bare (100) facet of NiO, etch step *OH + *OH → *O + H2O(g) (H2O forming from OH and a neighbouring OH; once the site has reacted with 2 HBr), simulation cell with a 1.38 nm² cross-section parallel to the surface
functional: r2SCAN+rVV10
remark: no Hubbard U
oxygen-hydrogen distance in the transition-state geometry, for the bond that forms: 1.00 angstrom
O-H separation at the saddle point (bond broken in the reaction): 1.74 angstrom
length of the shortest of 3 scissile O-Ni bonds in the transition-state geometry: 2.09 angstrom
O–Ni separation at the saddle point (longest of 3 bonds broken in the reaction): 2.99 angstrom
lower limit of the imaginary vibrational frequency at the transition state: 189 cm⁻¹